{"compound": "ZrGeO4", "space_group": "I4_1/a, No. 88", "method": "DD-r²SCANH with spin-orbit coupling", "excess of the least direct gap over the band gap by DD-r2SCANH [eV]": 0.16}